First-principles data

free film of α-PbO2-type (Pbcn) TiO2, with water at a chemical potential of -1.5 eV from a free molecule's energy at 0 K, from bulk and surface energies alone by r2SCAN+rVV10 (remark: this method missed its lab check; probably wrong, as the bulk phases come out in the wrong order) → thickness above which it is more stable than the rutile (P42/mnm) phase (at that phase's density) 6.3 nm